Computed values

Ni4ZnO8 (R-3m), Ir substituting for Ni (site 1 of 2), 1 in 8 / r2SCAN+rVV10 (remark: not the ground state; doubtful: the cells may differ in a second way, such as a distortion that only some of them made, so their differences needn't come from the stated change) / density of states within about 0.4 eV of the Fermi level 0.244 states/eV per atom / spin polarisation near the Fermi level 28.36 %
monoclinic ZrAl3 (C2/m), H_i^{0} defect, 32-atom cell / DFT (LDA) / density of states within about 0.4 eV of the Fermi level 0.261 states/eV per atom
Fe5Al8 (I-43m) / rMS-RPBEl / density of states within about 0.4 eV of the Fermi level 0.380 states/eV per atom / spin polarisation near the Fermi level -40.05 % / largest spin moment on one atom 1.996 μB
monoclinic Sc4AlSeS2 (P2/m) / DFT-r2SCAN / density of states within about 0.4 eV of the Fermi level 0.406 states/eV per atom